Simulation summary

According to r2SCAN, CSi5 [Imm2] (at 2 GPa) has a theoretical band gap of 0.00 eV.
At the MACE-MPA-0 (machine-learned potential) level, ordered In1.5Al0.5O3 [Cm] shows a lowest optical phonon at the zone centre (negative if imaginary) of -83.00 cm⁻¹.
According to PBEsol, Ta2LiRbO6 [R32] has a formation energy of -2.66 eV per atom.
At the PBE level, a sheet of BiGe2SbS5 (on the lattice of InGe2SbS5) (remark: doubtful) shows an ionization energy of 5.57 eV.